Computed values

formula, symmetry, system, functional, remark, result
Si–C bond cleavage by aqueous HF2⁻ in the low-k organosilicate cluster model Si(OH)3-CH3, -, "microsolvated by 4 extra waters, 1 mol/L etchant, associative route", ωB97M-V/SMD//B3LYP-D4, this method missed its lab check, "Gibbs free energy barrier at 25 °C (largest rise from the reactants or any preceding minimum) 153.1 kJ/mol; log10 of the Eyring rate constant per bond (s⁻¹) at 25 °C and 1 M etchant -14.0; log10 k_Eyring (second order, per bond, k in L mol⁻¹ s⁻¹, dilute limit, 25 °C) -14.0"
PtAl2, Fm-3m, "K migration by the vacancy mechanism, on Al's site, paired with a vacancy of Al, rich limits set by the pure elements or spontaneous vacancies, ignoring other compounds", optB86b-vdW on r2SCAN geometries, the same calculation in r2SCAN missed its lab check; diffusion in real samples may be far faster, "E_a for diffusion, equilibrium c_v, Pt-rich 1.23 eV; E_a for diffusion, equilibrium c_v, Al-rich 2.56 eV"
bare m-HfO2(-111), -, "band of the symmetric N-C stretch of CH3 bonded to N (mixed with the Si-O stretch of O bonded to two Hf and Si; the higher in wavenumber of 2 such; one mode per cell) at the reacting site after the step SiMe2(NMe2)2 → SiMe2(NMe2)* + NMe2*, cell area 1.3 nm²", rev-vdW-DF2, not checked against measurements; the product may have lower forms, infrared intensity per cell for polarization perpendicular to the surface 84 km/mol
glassy In2O3, -, "O atom (bonded to 3 In; 3.13 Å from the defect) at interstitial H (charge -1; as H on metal; nearest metals In at 1.9 Å, In at 2.0 Å, In at 2.8 Å, In at 3.3 Å and In at 3.6 Å)", LAK on r2SCAN geometries, such values missed their lab check; a learned potential made the glass; usually not the lowest form at this charge, ¹⁷O NMR quadrupolar coupling parameter C_Q 4.47 MHz
the reaction Ir(acac)(CO)2* → Ir(acac)(CO)* + CO* on Ir(111) precovered with 7.4 O per nm², -, "1.61 nm² cell, acac: acetylacetonate", rev-vdW-DF2, -, E_ZPE(TS) − E_ZPE(IS) -0.01 eV
CH2CH2I adsorbed on Mo(110) with a precoverage of 3.6 PF3 nm⁻², -, surface cell area 1.12 nm², r2SCAN+rVV10//rev-vdW-DF2, the same calculation in rev-vdW-DF2 missed its lab check on clean surfaces, "ΔE_f (vs. CH4(g), HI(g), H2(g)) -0.25 eV"
amorphous Ga-Zn oxide (Ga:Zn = 1:2), -, "O atom (neighbours Zn at 1.92 Å (which has 3 O), Zn at 1.98 Å (4 O), Zn at 1.99 Å (4 O), Zn at 2.04 Å (4 O)), defect-free, quenched sample 7, 1 eV broadening, energy scale calibrated to ZnO's measured peak", r2SCAN with half a core hole, not checked against measurements; a learned potential made the glass, peak absorption cross section at the oxygen K edge (1st peak out of 2) 1.44 Mb; absolute height of the 2nd of 2 peaks in the oxygen K-edge absorption spectrum 0.66 Mb
pristine (111) facet of Pt, -, "ordered monolayer of the thiol C10H5F17S (R-SH → RS* + ½ H2, R = 1H,1H,2H,2H-perfluorodecyl), grafting density 3 molecules/nm², 1 per simulation cell", r2SCAN+rVV10 on rev-vdW-DF2 geometries, not checked against measurements, "ΔE_rxn per molecule (vs uncoated surface + gas, negative if favourable) -2.59 eV; work function of the bare surface 5.84 eV"
pristine (111) facet of Rh, -, "ordered monolayer of the carboxylic acid C7H6O2 (R-COOH → RCOO* + ½ H2, R = phenyl), grafting density 4.02 molecules/nm², 2 per simulation cell", BEEF-vdW on rev-vdW-DF2 geometries, this kind of calculation missed its lab check; such changes were mostly too negative, work-function modification Δϕ due to the coating -1.48 eV
AlNi, "Pm-3m, cubic", "K impurity, element-rich limits at μ_i = μ_i(pure element) or where a vacancy formation energy reaches zero, other compounds neglected", PBEsol on r2SCAN geometries, the same calculation in r2SCAN missed its lab check; may not be converged with the cell's size; this route is in doubt, "equilibrium activation energy Q for diffusion via Ni vacancies in the Ni-rich limit, measured from its lowest-energy site 5.53 eV; equilibrium E_a for Ni-vacancy-assisted diffusion from the ground-state site, Al-rich 2.49 eV"
MoC, "P-6m2, hexagonal", Ge_C, PBEsol on r2SCAN geometries, not checked against measurements, solution energy of Ge relative to bulk Ge and diamond 3.77 eV
bare InP(110), -, "surface In atom (bonded to H and 3 P; 0.1 Å below the adsorbate-free surface's top heavy atom) beside the adsorbed product of the step H2 → H* + H* (H2 dissociates at a bond to H), coverage 0.68 per nm²", r2SCAN+rVV10, the product may have lower forms, In-H bond distance 1.73 Å; length of the shortest indium–phosphorus bond 2.54 Å; max. In-P bond distance 2.66 Å
homogeneous gas-phase protolytic reaction between NbF4I and HI producing NbF3I2 and HF, -, -, CCSD(T)//ωB97X-D3(BJ), the same calculation in ωB97M-V missed its lab check on transition metals' reaction enthalpies, enthalpy change of the reaction at 298 K 28.7 kJ/mol
ZrHfO4, "Pc, monoclinic", "Sr_Hf, N↑ − N↓ equivalent to 2 μB at q = +2 and 1 μB at q = +1", DFT-r2SCAN, the same atoms are lower as another defect; such values missed their lab check, "accepting-mode phonon energy ħΩ for charge state +2, along the +2/+1 configuration coordinate 24 meV; Franck–Condon relaxation energy in charge state +1 after a vertical transition from charge state +2 1.05 eV; Huang–Rhys factor S for relaxation in charge state +1 from the geometry of charge state +2 31; accepting-mode phonon energy ħΩ for charge state +1, along the +2/+1 configuration coordinate 28 meV; FWHM at 0 K of the luminescence from electron capture by a centre of charge +2 0.42 eV"
Si–N bond rupture upon HF attack on the silicon nitride model compound SiF3-NHSiH3 in aqueous media, -, "1 additional explicit water molecule(s), etchant 1 mol/L, associative pathway", ωB97M-V/SMD//B3LYP-D4, "this method missed its lab check; rough, as its top isn't a saddle; ωB97M-V's Si-N barriers are far below those from measured etch rates", Gibbs free energy barrier at 25 °C (largest rise from the reactants or any preceding minimum) 50.6 kJ/mol; log10 of the Eyring rate constant per bond (s⁻¹) at 25 °C and 1 M etchant 3.9
α-cristobalite SiO2(101) with 4.9 single silanols per nm², -, "Cl atom (bonded to Sn; accepting an H bond from O; one of 2 alike) of intact adsorbed SnCl2, coverage 0.61 per nm²", r2SCAN ΔSCF on r2SCAN+rVV10 geometries, not checked against measurements, "ΔBE(Cl 2p3/2) vs. Cl bonded to Sn in SnCl2(g) -0.78 eV; Cl 2p3/2 CLS in the initial-state approximation, relative to Cl bonded to Sn in isolated SnCl2 molecules -0.12 eV; electronic relaxation part of the chlorine 2p3/2 XPS shift, referenced to Cl attached to Sn in SnCl2 vapour -0.66 eV"
aqueous cleavage of the Sn-O bond of Sn(CH3)(OH)2-OSn(OH)2CH3 (a cluster model of a tin-oxo resist) by two HF, -, "microsolvated by 3 additional H2O, c(preassociated etchant) = 1 mol/L, entering ligand first adds to the metal center", ωB97M-V/C-PCM//B3LYP-D4, "this method missed its lab check; includes the metal's uptake of water; the metal may hold too few waters; forms with a further bridge, which can be much lower, were left out", "product-complex free energy at 25 °C, referenced to the free reactants -70.9 kJ/mol"
amorphous gallium zinc oxide (5:1 Ga:Zn) with one O replaced by N, -, "site average (11 sites), 3 Ga around the replaced O", DFT-HSE06, "a learned potential made the glass; not checked against measurements, and a related check on crystals missed; the RPA puts such levels lower in energy", transition level ε(+/-) measured down from the CBM 1.55 eV
"1st TS of Si-O scission in SiO2 wet etching (etchant HF, water solvent, cluster model Si(OH)3-OSi(OH)3)", -, "no further explicit waters, etchant at 1 mol/L, associative path; at this point: Si-F forms and H transfer", ωB97M-V/SMD//B3LYP-D4, -, Wiberg bond order (WBO) of the silicon–oxygen bond to the leaving group 0.76; IAO partial charge of the central Si 1.97 e; IAO charge on the leaving O -1.02 e; Wiberg bond order (WBO) of the forming silicon–fluorine bond 0.19
VN, P-6m2, "Fe migration by the vacancy mechanism, on V's site, paired with a vacancy of V", optB86b-vdW on r2SCAN geometries, not checked against measurements, impurity–vacancy binding energy (positive if attractive) 0.03 eV
2H-MoSe2, -, Ca_Mo, DD-RSH-CAM, this charge state isn't settled, "shortest Ca–Se bond length, q = -3 2.70 Å; off-center distance of the Ca dopant, charge state -3 0.02 Å"
AlSc, "Pm-3m, cubic", Be_Sc, DFT-r2SCAN, -, Bader charge on Be 0.01 e; local magnetic moment on Be 0 μB; defect relaxation volume -9.9 Å³; shortest beryllium-aluminum distance 2.59 Å
the reaction MoF6(g) + 4 SiH3N(CH3)2(g) → MoSi2(s) + 2 SiHF3(g) + 4 HN(CH3)2(g) + 3 H2(g), -, -, optB88-vdW//rev-vdW-DF2, "this method missed its lab check, putting depositions too far uphill", "reaction energy without zero-point or thermal corrections -6.43 eV; free energy change of the reaction at 200 °C, 1 bar of each gas -8.42 eV; free energy change of the reaction at 300 °C, 1 bar of each gas -8.87 eV; free energy change of the reaction at 400 °C, 1 bar of each gas -9.32 eV"
Ni(CH3NC(CH3)NCH2) adsorbed on Ni/Si-terminated NiSi(010) (axes b < a < c), -, -, RPBE//rev-vdW-DF2, the same calculation in rev-vdW-DF2 missed its lab check, "formation energy referenced to solid Ni and gas-phase CH4, NH3 and H2 3.86 eV"
ZnO, "P63mc, hexagonal", "wurtzite, [0001] tension under constant 2 GPa hydrostatic tensile stress, other stress components relaxed, stress and strain relative to the hydrostatic state", HSE06 on r2SCAN geometries, not checked against measurements, theoretical tensile strength (estimated at the strain of the r2SCAN stress peak) 23.4 GPa
amorphous phase of In-Ga-Zn-O with 3:1:2 cation stoichiometry, -, "O atom (bonded to 1 In and 2 Ga; 2.64 Å from the defect) at an O vacancy holding one H (charge -1; as H on metal; the missing O was bonded to 1 In, 1 Ga and 2 Zn; nearest metals Ga at 2.0 Å, Zn at 2.1 Å, Zn at 2.1 Å, In at 2.5 Å and Ga at 3.3 Å)", DFT-r2SCAN, "such values missed their lab check; a learned potential made the glass; it may ionize in a larger cell; metals trap two of the electrons, and in HSE06 such forms are almost never as stable as charge +1", ¹⁷O NMR quadrupolar coupling parameter C_Q 4.55 MHz; EFG asymmetry parameter η 0.73
"H atom transfer from adsorbed CH3CHCH to the Al-terminated Ni2Al3(10-11) surface, leaving CH2CHCH*", -, -, rev-vdW-DF2, this method missed its lab check, reaction barrier measured from the adsorbed reactant 1.07 eV
CH3CCCCH2* → CH3CC* + CH2C* on the Al/Rh-terminated RhAl(110) surface with 15.8 preadsorbed Al atoms/nm², -, surface cell area 1.01 nm², RPBE//rev-vdW-DF2, "the surface itself rearranges; only an estimate, as no saddle converged", reaction barrier measured from the adsorbed reactant 1.79 eV; reverse activation energy relative to the separately adsorbed products 1.11 eV
interstitially incorporated Y in amorphous HfO2, -, "charge: +3, configurational average over supercells", DFT-r2SCAN, a learned potential made the glass, Bader charge on the yttrium (Y) atom at the migration transition state 2.21 e; net spin moment at the migration saddle point 0.0 μB; nearest-neighbour distance of Y at the migration saddle point 2.08 Å; E_strain of the glass (transition state of migration) 7.64 eV
"polar orthorhombic Hf0.5Zr0.5O2 whose cation sites are 6.25% La and 6.25% Gd, with 3.12% of the O sites vacant to compensate", -, "cell and ions relaxed to zero stress, single Hf14Zr14La2Gd2O62 SQS cell", DFT-PBEsol, -, "ε_r^S (static, mean) 25.8; static dielectric constant along the long a axis at fixed strain 22.6; static relative permittivity ε_r along the b axis at constant strain 26.8; static dielectric constant along the polar c axis at fixed strain 27.9"
4H-SiC, -, "Cd_Si, 4H polytype, charge -1, spin 1/2, on the hexagonal site of Si, about C1 symmetry, nucleus: C with 4 Si at 1.87 to 1.89 Å, 6.41 Å from the atom with the most spin", r2SCAN on HSE06 geometries, -, atomic spin population (Voronoi partitioning) 0.051 electrons
α-Al2O3, "R-3c, rhombohedral", "Cu_i–N_O complex, charge +3, spin 3/2, about C1 symmetry, nucleus: O with 4 Al at 1.90 to 2.09 Å and 1 Cu at 1.98 Å, 3.9 Å from the atom with the most spin", DFT-HSE06, -, ¹⁷O Fermi contact term -7.93 MHz; A_dip(¹⁷O) (A∥ = A_iso + 2A_dip) -5.36 MHz; ¹⁷O C_Q 2.35 MHz; EFG asymmetry parameter η 0.64; atomic spin population (Voronoi partitioning) 0.079 electrons; integrated s spin density inside the atomic PAW sphere 0.003 electrons